With PET-OMat-S (machine-learned potential), we obtain for the (110) surface of Pd-Au-Bi compound Pd2AuBi [Fm-3m] (9.3 Å film) a surface formation energy of 0.66 J m⁻².
With PBEsol, we obtain for the (110) surface of Ni-Zn compound Ni4Zn [I4/m] (7.8 Å film) a net magnetic moment μ of 0.32 μ_B/atom.
With r2SCAN, we obtain for a substitutional Ni impurity at the Fe site in V-Fe-Ir-Rh compound VFeIrRh [I-4m2] (1 in 8) (remark: doubtful) a density of electronic states g(E) within roughly 0.4 eV on either side of the Fermi level of 0.766 states/eV per atom, an electron spin polarization in an energy window around EF of -1.27 %, a total spin moment per cell of 3.048 Bohr magnetons and a largest atomic spin magnetic moment of 3.147 Bohr magnetons.
Calculations on a substitutional Hf impurity at the Ta site (site 2 of 3) in Ta6NbN7 (tantalum niobium nitride) [Pm] (1 in 12) with r2SCAN (remark: doubtful) yield an energy of substitution of -0.18 eV.
With r2SCAN, we obtain for a substitutional Nb impurity at the Fe site in L12 Ni3Fe [Pm-3m] (1 in 8) a cell length a of 3.533 Å, a doped-site bond distance d_avg, averaged over the 12 nearest neighbours of 2.540 Å and a change in average atomic volume of 1.693 %.
Calculations on the (110) surface of Y-Zn-In compound Y2ZnIn [Fm-3m] (10.3 Å film) with r2SCAN yield a surface formation energy of 1.08 J m⁻².
Calculations on a substitutional Cd impurity at the Ag site in BaAgTeF [P4/nmm] (12.5% Cd) with r2SCAN yield a cell length a of 4.558 Å, a lattice parameter c of 9.812 Å, a doped-site bond distance d_avg, averaged over the 8 nearest neighbours of 3.132 Å and a change in average atomic volume of 1.596 %.
Calculations on a substitutional Se impurity at the Te site in a sheet of tungsten ditelluride (4.17% Se) with TPSS yield an electron affinity (EA) of 3.67 eV.
Calculations on Co4PdNi [P-6m2] with PBEsol yield a minimum optical phonon frequency ω_min at the Γ point (imaginary modes negative) of 75.64 cm-1.
Calculations on a substitutional As impurity at the Te site (3-fold site) in AgInZrTe3 (silver indium zirconium telluride) [P-1] (1 in 18) with r2SCAN yield an energy of substitution of 0.65 eV.
With HSE06, we obtain for a neutral B monovacancy (9-fold site) in MoMn2B4 (molybdenum manganese boride) [Immm] (35-atom cell) a density of electronic states g(E) within roughly 0.4 eV on either side of the Fermi level of 0.238 states/eV per atom, an electron spin polarization in an energy window around EF of 5.42 %, a total spin moment per cell of 27.08 Bohr magnetons and a largest atomic spin magnetic moment of 3.213 Bohr magnetons.
With HSE06, we obtain for a neutral Ge monovacancy (site 1 of 7) in Ge7Si2C3 [Cm] (36-atom cell, from the pure elements) (remark: doubtful: it includes the strain energy of another functional's geometry) a formation energy E_f of 1.20 eV.
Calculations on Mg substituting for Ti in Hf3TiC4 [C2/m] (1 in 6) with HSE06 yield a density of electronic states g(E) within roughly 0.4 eV on either side of the Fermi level of 0.174 states/eV per atom.
With PBEsol, we obtain for the (110) surface of RhZnSb [F-43m] (12.8 Å film) a surface formation energy of 1.06 J m⁻².
With PBEsol, we obtain for the Rh-Co-Ni compound RhCo5Ni2 [Pmmn] a minimum optical phonon frequency ω_min at the Γ point (imaginary modes negative) of 97.31 cm-1.
With LDA, we obtain for a two-dimensional (2D) nanosheet of HgNO3I [Pnma] (1 layer) a hole effective mass (harmonic mean over directions) of 2.869 m_0.